DFT results

Formula & Case & Functional & Remark & Optical (vertical) transition level ε$_{opt}$(+1→0) with respect to the valence band maximum of amorphous La$_{2}$O$_{3}$ [eV] & Franck-Condon shift in the final state of the +1 → 0 charge transition [eV] & Optical (vertical) transition level ε$_{opt}$(0→+1) with respect to the valence band maximum of amorphous La$_{2}$O$_{3}$ [eV] & Franck-Condon shift in the final state of the 0 → +1 charge transition [eV] & ΔQ = (Σ m$_{i}$ ΔR_i²)^½ between charge states +1 and 0 [amu^½ Å] \\
\hline
V_O near the a-La$_{2}$O$_{3}$/a-SiO$_{2}$ interface & 4.9 Å from interface 2 in a-La$_{2}$O$_{3}$, coordinated by 4 La & HSE06 hybrid DFT & one site in one model; the glass itself may hold the carrier; this method missed its lab check & 4.85 & 0.63 & 3.49 & 0.74 & 4.6 \\